Computed values

[MACE-MPA-0 (machine-learned potential)] 2H-CuScO2, shear strain of +3% between the [11-20] and [1-100] directions: energy relative to the unstrained cell = 2.536 meV/atom, shear stress = 2.066 GPa
[PET-MAD-S 1.6 (machine-learned potential)] ordered InAs0.2Sb0.8 (R3m), under biaxial strain of +3% in the (0001) plane: energy relative to the unstrained cell = 16.73 meV/atom, mean in-plane stress, positive in tension = 2.587 GPa
[MS-PBEl] Al8C2S7O (Cm), under biaxial strain of +1.5% in the (010) plane: energy relative to the unstrained cell = 2.895 meV/atom, mean in-plane stress, positive in tension = 1.674 GPa
[PET-MAD-S 1.6 (machine-learned potential)] Ag5F4I (I4/m), +1.5% biaxial strain in the (001) plane: energy relative to the unstrained cell = 2.951 meV/atom, mean in-plane stress, positive in tension = 1.747 GPa
[PET-MAD-S 1.6+D3(BJ) (machine-learned potential)] scandium oxyiodide (C2/m), under biaxial strain of -2% in the (100) plane: energy relative to the unstrained cell = 9.204 meV/atom, mean in-plane stress, positive in tension = -3.443 GPa
[DFT-PBEsol] Sr2Cu2ZrSe5 (C2/m), +1.5% uniaxial strain along [010]: energy relative to the unstrained cell = 1.482 meV/atom, uniaxial stress, positive in tension = 1.453 GPa
[DFT-PBEsol] PbFI, isolated sheet, in-plane uniaxial ε = +1%, ⊥ shortest lattice translation: energy relative to the unstrained cell = 0.315 meV/atom, uniaxial stress, positive in tension = 0.443 N/m
[mBEEF] calcium hydride (Fm-3m), under biaxial strain of +0.5% in the (001) plane: energy relative to the unstrained cell = 0.352 meV/atom, mean in-plane stress, positive in tension = 0.553 GPa